{"compound": "YTh₃C₃O", "space_group": "Pm3̄m, No. 221", "method": "anisotropic Eliashberg theory in PBEsol", "Tc (aniso. Eliashberg) [K]": 7.7}